Calculated properties

α-Fe, +1.2% uniaxial strain along [001] by DFT (PBEsol) → electronic density of states near the Fermi level (within about 0.2 eV) 0.953 states/eV per atom, ⟨vF⟩ 4.138 10⁵ m/s, spin polarisation of the electronic states near the Fermi level 44.88 %, highest spin moment of any atom 2.090 μB, strain energy per atom 1.061 meV/atom, uniaxial stress σ (positive in tension) 2.586 GPa [lab value: unstrained Fe (Im-3m): ordered moment = 2.2 μB (for Fe, polarized neutron diffraction)]
cubic ScRu (Pm-3m), on the lattice of TiRu by RPBE → electronic density of states near the Fermi level (within about 0.2 eV) 0.768 states/eV per atom, ⟨vF⟩ 5.894 10⁵ m/s
cubic Ge (Ia-3) by DFT (PBE) → electronic density of states near the Fermi level (within about 0.2 eV) 0.197 states/eV per atom, arithmetic mean of the Voigt and Reuss shear moduli 36.05 GPa, isotropic Young's modulus in the Voigt–Reuss–Hill (VRH) scheme 88.76 GPa, νH 0.231, Vickers hardness (empirical model) 5.444 GPa, polycrystalline longitudinal sound velocity 4.367 km s⁻¹ [lab value: Ge (Fd-3m): shear modulus = 54.8 GPa, Young's modulus = 141 GPa (orientation average), Poisson's ratio = 0.278 (close to -s12/s11, cube-axis value), microindentation hardness = 7.644 GPa, longitudinal speed of sound = 5400 m/s (low frequency)]
Au2ClBr (Amm2) by AM05 (remark: doubtful: it relaxed to a cell whose proportions differ from the given one's by over 8%) → electronic density of states near the Fermi level (within about 0.2 eV) 0.156 states/eV per atom, ⟨vF⟩ 4.067 10⁵ m/s
Sn (Pm-3m) by DFT (PBEsol) (remark: doubtful) → electronic density of states near the Fermi level (within about 0.2 eV) 0.569 states/eV per atom
hexagonal VN (P63/mmc), -3% biaxial strain in the (0001) plane, other dimensions held by DFT (r2SCAN) → electronic density of states near the Fermi level (within about 0.2 eV) 0.368 states/eV per atom, ⟨vF⟩ 3.034 10⁵ m/s, strain energy per atom 39.61 meV/atom, average of the two in-plane principal stresses (tension taken as positive) -26.14 GPa
monoclinic PtNi3SiGe3 (Pm) by DFT (PBE) → electronic density of states near the Fermi level (within about 0.2 eV) 0.310 states/eV per atom
trigonal InGa2NAs2 (P3m1) by WC → electronic density of states near the Fermi level (within about 0.2 eV) 0.132 states/eV per atom
trigonal NbWSSe3 (P3m1), +3% biaxial strain in the (0001) plane, other dimensions held by optB86b-vdW → electronic density of states near the Fermi level (within about 0.2 eV) 0.513 states/eV per atom
fcc Pd by DFT (PBE) → electronic density of states near the Fermi level (within about 0.2 eV) 2.249 states/eV per atom, ⟨vF⟩ 2.744 10⁵ m/s, arithmetic mean of the Voigt and Reuss shear moduli 43.30 GPa, isotropic Young's modulus in the Voigt–Reuss–Hill (VRH) scheme 119.6 GPa, second-order elastic constant C11 200.7 GPa, second-order elastic constant C12 152.1 GPa [lab value: shear modulus = 43 GPa (polycrystal, coarse-grained, fully dense), Young's modulus = 124 GPa (fcc), C11 = 222.13 GPa (single crystal, 293 K, ultrasonic), C12 = 173 GPa (fcc)]
CrS2, free-standing 2D crystal by DFT (PBE) → electronic density of states near the Fermi level (within about 0.2 eV) 0.849 states/eV per atom, spin polarisation of the electronic states near the Fermi level 92.59 %, mean in-plane stiffness (2D Young's modulus) 58.38 N/m, highest spin moment of any atom 2.144 μB
tetragonal Sr2ZrNbO6 (P4/mmm), at 9 GPa by optB88-vdW → electronic density of states near the Fermi level (within about 0.2 eV) 0.193 states/eV per atom
Nb4CN3 (P-3m1) by DFT (r2SCAN) → electronic density of states near the Fermi level (within about 0.2 eV) 0.280 states/eV per atom
monoclinic PdPt3SiGe3 (Pm), -0.8% biaxial strain in the (010) plane by PBE+rVV10L → electronic density of states near the Fermi level (within about 0.2 eV) 0.243 states/eV per atom
TiReS3Se (P3m1) by PBE+D3(BJ) → electronic density of states near the Fermi level (within about 0.2 eV) 0.655 states/eV per atom, spin polarisation of the electronic states near the Fermi level 46.41 %, highest spin moment of any atom 0.343 μB
monoclinic Ge2SiC (Cm), +1.5% uniaxial strain along [001] by DFT (PBEsol) → electronic density of states near the Fermi level (within about 0.2 eV) 0.106 states/eV per atom, strain energy per atom 1.728 meV/atom, uniaxial stress σ (positive in tension) 2.302 GPa